amorphous indium gallium zinc oxide with an atomic ratio of In:Ga:Zn = 2:1:2, O atom (bonded to 1 Ga and 3 Zn; 3.23 Å from the defect) at an O vacancy holding one H (charge +1; as H on metal; the missing O was bonded to 1 In, 1 Ga and 1 Zn; nearest metals Ga at 1.8 Å, Zn at 1.9 Å, In at 2.2 Å, In at 3.5 Å and Ga at 3.5 Å) by HSE06 on r2SCAN geometries (remark: such values missed their lab check; a learned potential made the glass) -> nuclear quadrupole coupling constant C_Q of ¹⁷O 1.01 MHz
amorphous indium gallium zinc oxide with an atomic ratio of In:Ga:Zn = 1:3:2, Ga atom (bonded to 4 O at 1.80 to 2.01 Å), defect-free, quenched sample 4 by LAK on r2SCAN geometries (remark: such values missed their lab check; a learned potential made the glass) -> ⁷¹Ga NMR quadrupolar coupling parameter C_Q 29.4 MHz
Ta3PbS6 in P63/mcm, r2SCAN structure by r2SCAN with spin–orbit coupling + Boltzmann transport with a constant mean free path (remark: the same calculation in r2SCAN missed its lab check; so anisotropic that a polycrystal's value can lie far from the mean) -> ordinary Hall coefficient R0 at 295 K in a weak field parallel to a (negative for electron-like carriers) 9.72 ×10⁻¹⁰ m³/C, ordinary weak-field Hall coefficient at 295 K with the field along the c axis (negative for electron-like carriers) 16.7 ×10⁻¹⁰ m³/C, direction-averaged initial slope dρ_H/dB of the ordinary Hall resistivity at 295 K (negative if electron-like) 12.1 ×10⁻¹⁰ m³/C
the aqueous cleavage of the Si-N bond of Si(OSi(OH)3)(OH)2-NHSiH3 (a cluster model of nitride with silica on it) by water, 3 further explicit waters, in pure water, an alternative to the lowest path found, associative path by PBE0-D3(BJ)/SMD//B3LYP-D4 (remark: this method missed its lab check; ωB97M-V's Si-N barriers are far below those from measured etch rates) -> Gibbs free energy barrier at 25 °C (largest rise from the reactants or any preceding minimum) 81.7 kJ mol⁻¹
AlN in P63mc, ordered substitutional alloy with P occupying 1/8 of the N sites, wurtzite structure, neutral Al8N7P cell of symmetry P3m1, in shear on (10-10) along [-12-10], other stresses relaxed by PBEsol -> Cauchy shear stress τ under 1.4% shear deformation 1.36 GPa, Cauchy shear stress τ under 3.5% shear deformation 3.36 GPa, Cauchy shear stress τ under 7% shear deformation 6.47 GPa, Cauchy shear stress τ under 10.5% shear deformation 9.09 GPa, Cauchy shear stress τ under 14% shear deformation 10.9 GPa, Cauchy shear stress τ under 15.8% shear deformation 11.4 GPa
encounter complex of WCl5 and HN(CH3)2 in the gas-phase protolysis yielding W(N(CH3)2)Cl4 and HCl, doublet by ωB97X-D3(BJ) -> H-Cl internuclear distance for the bond formed in going from reactants to products 2.56 angstrom, H–Cl Mayer BO (bond made in the reaction) 0.00
gas-phase DI process e⁻ + CF2=CH → 2e⁻ + CF2C⁺ + H, parent molecule: 2,2-difluorovinyl radical by B2GP-PLYP-D3(BJ)//ωB97X-D3(BJ) (remark: not checked against measurements) -> thermochemical reaction threshold ΔE(0 K) 15.14 eV
the aqueous equilibrium [TaO(OH)3(H2O)2] + C3H4O4 ⇌ [Ta(C3H2O4)(OH)3(H2O)] + 2 H2O, ligand, in any protonation state: malonate by ωB97M-V/SMD//B3LYP-D4 with no outer waters (remark: not checked against measurements, and ωB97M-V/SMD's mean absolute error on binding constants is 8.1 log units) -> log Keq at 25 °C 8.9, standard molar Gibbs energy of reaction at 25 °C -50.7 kJ mol⁻¹
hydrogenated amorphous carbon with 36 atomic percent hydrogen (simulated as C96H54), one H2O molecule by rev-vdW-DF2 on r2SCAN+rVV10 geometries (remark: not checked against measurements; the glass is a bond-switching model; for the intact gas, which may also react with the glass) -> dissolution energy at the most favourable site (referenced to the free gas, negative for binding, 5-cell median) -0.46 eV
hydroxyl-covered monoclinic ZrO2(-111) with a bridging OH density of 4.5 × 10¹⁴ cm⁻², Cl atom (bonded to Zr of the surface; accepting 2 H bonds from O) of reacted HCl (split into Cl (on Zr) and H (on O)), coverage 0.75 per nm² by HSE06 ΔSCF on r2SCAN+rVV10 geometries (remark: its lab check passed, but had no case like this; other products may be lower) -> Cl 2p3/2 XPS peak position on a binding-energy scale zeroed at the adsorbate-free surface's vacuum level and calibrated with one measured line 202.88 eV
chlorine at the Σ7 (0001) twist grain boundary in hexagonal close-packed ruthenium, one solute atom per 1.33 nm² by RPBE (remark: the same calculation in r2SCAN missed its lab check) -> lowest segregation energy, referenced to a substitutional site in bulk Ru (negative values favour segregation) -1.17 eV
gas-phase formation of BH(CH3)2 and CH3SiH2SiH3 from B(CH3)3 and Si2H6 via ligand exchange by CCSD(T)//ωB97X-D3(BJ) (remark: not checked against measurements) -> heat of reaction ΔH at 298 K 13.0 kJ mol⁻¹
bare NiAl (110) substrate, I atom (bonded to Ti, and to Al of the surface; one of 2 alike) of intact adsorbed TiI4, coverage 1.08 per nm² by r2SCAN ΔSCF on r2SCAN+rVV10 geometries (remark: its lab check passed, but had no case like this; at best metastable, as a reacted form is lower) -> binding energy of the I 3d5/2 photoemission line (zero at the Fermi level, calibrated using one measured line) 619.42 eV
TlPd5Se in P4/mmm, r2SCAN structure by LAK + Boltzmann transport with a constant mean free path (remark: not checked against measurements) -> transverse orbital magnetoresistance ratio averaged over three axes for field times mean free path of 100 T nm 1.4 %, transverse orbital magnetoresistance ratio averaged over three axes for field times mean free path of 1000 T nm 41 %, longitudinal Lorentz-force magnetoresistance Δρ/ρ0 (three-axis mean, B × mean free path = 100 T nm) 0.65 %, longitudinal Lorentz-force magnetoresistance Δρ/ρ0 (three-axis mean, B × mean free path = 1000 T nm) 16 %
the reaction CH3CH(CH3)NCCHNC(C)CH3* → CH3CH(CH3)NCCHN* + CH3CC* on Al/Co-terminated CoAl(110) by RPBE//rev-vdW-DF2 (remark: the program warned about an electronic state) -> activation energy (Ea) relative to the adsorbed reactant state 0.91 eV
intermediate in the aqueous cleavage of the Ge-Ge bond of GeF3-GeH3 (a cluster model of germanium) by OH⁻, 3 further explicit waters, etchant at 1 mol/L, associative path; at this point: adduct by ωB97M-V/SMD//B3LYP-D4 -> Ge(central)–Ge(leaving) Wiberg index 0.91, IAO atomic charge at the Ge centre 1.44 e, IAO partial charge of the leaving germanium atom 0.27 e, Wiberg bond index of the newly formed Ge–O bond 0.72
amorphous SiO2 containing one OH for every six silicon atoms (simulated as Si36O75H6), one HF molecule by transition-state theory on PBE0-D3(BJ) on r2SCAN+rVV10 geometries (remark: not checked against measurements; the glass is a bond-switching model; uncertain by an order of magnitude or more; a real film may be far more permeable; in some cells a lower path may be missing) -> dilute-gas permeability at 200 °C (log10 of the value in mol/(m s Pa), median of 5 cells) -16.7, dilute-gas permeability at 400 °C (log10 of the value in mol/(m s Pa), median of 5 cells) -16.2
the gas-phase dissociative ionization e⁻ + PCl2(OiPr) → PCl(OiPr) + Cl⁺ + 2 e⁻ by ωB97M-V//ωB97X-D3(BJ) (remark: not checked against measurements) -> thermochemical reaction threshold ΔE(0 K) 16.63 eV
Si vacancy near the Si4O5N2/Si(001) interface, 5.0 Å into the Si from interface 2, at a site bonded to 4 Si by HSE06 (remark: one site in one model; one charge is only metastable; this method missed its lab check) -> (+2/+1) charge transition level above the Si VBM -0.13 eV, EC − Et (+2/+1, Si) 1.26 eV, E(+2/+1) − EV, with EV of amorphous Si4O5N2 2.06 eV, depth of the (+2/+1) defect level below the conduction band edge of amorphous Si4O5N2 3.94 eV
gas-phase ion-pair formation e⁻ + Nb(OEt)2 → Nb(OEt)⁺ + OEt⁻ + e⁻ by ωB97M-V//ωB97X-D3(BJ) (remark: not checked against measurements) -> thermochemical reaction threshold ΔE(0 K) 9.52 eV
amorphous indium gallium zinc oxide with an atomic ratio of In:Ga:Zn = 1:1:2, O atom (bonded to 1 Ga and 2 Zn; to 1 Ga and 3 Zn without the defect; 3.80 Å from the defect) at interstitial H (charge +1; as a hydroxyl; nearest metals Zn at 2.3 Å, Zn at 2.6 Å, Zn at 2.6 Å, In at 2.7 Å and In at 2.8 Å) by r2SCAN (remark: not checked against measurements; a learned potential made the glass; without the cell's charged background, about 0.2 eV higher per unit of positive charge; with the core hole its sign may differ) -> initial-state ΔBE(O 1s) vs. the O mean in the defect-free film -0.46 eV, initial-state O 1s core-level binding energy shift relative to the same atom in the defect-free structure -0.47 eV
gas-phase reaction TaCl4(OEt) → TaCl4(OH) + C2H4 by transition-state theory on ωB97M(2)//PBE0-D3(BJ) (remark: not checked against measurements) -> log10 of the high-pressure-limit unimolecular rate constant k∞ in s⁻¹ at 200 °C -7.7, log10 of the high-pressure-limit unimolecular rate constant k∞ in s⁻¹ at 300 °C -3.9, log10 of the high-pressure-limit unimolecular rate constant k∞ in s⁻¹ at 400 °C -1.2
ZrO2 (polar orthorhombic Pca2₁) doped with La on 6.25% of the cation sublattice and charge-balanced by vacancies on 1.56% of O sites, (111) film at 0% biaxial strain, one quasi-random Zr30La2O63 cell by r2SCAN (remark: not checked against measurements) -> direction-averaged clamped-strain static permittivity 27.2, film k value (static, out-of-plane, fixed strain) 27.4, average ion-clamped dielectric constant ε∞ 4.98, static dielectric constant for E ∥ a (long axis), clamped cell 23.0, ε22(0), electronic plus ionic, at fixed strain 28.5, static relative permittivity εr along the polar c-axis at constant strain 30.0
α-quartz SiO2 in P3221, Ge on Si's site next to interstitial O, charge -2, atom: Si with 5 O at 1.67 to 1.78 Å, 1.6 Å from the defect by r2SCAN -> QTAIM atomic charge of Si in the ground state 3.24 e, Bader charge difference Δq of Si (defective minus pristine crystal) -0.02 e